We ran r2SCAN on Y4C2SbS [P-6m2] and found that its Y 4d electron count per atom (filled states) is 1.9, its C 2p electron count per atom (filled states) is 3.4, its occupied C 2p band center relative to the Fermi level is -1.55 eV, its Sb 5s electron count per atom (filled states) is 1.6, its occupied Sb 5s band center relative to the Fermi level is -9.20 eV and its Sb 5p electron count per atom (filled states) is 3.6. When trigonal Pb3Mn5V2O16 [P-3m1, trigonal] is calculated with r²SCAN+U, the total magnetic moment per atom is 0.73 Bohr magnetons per atom.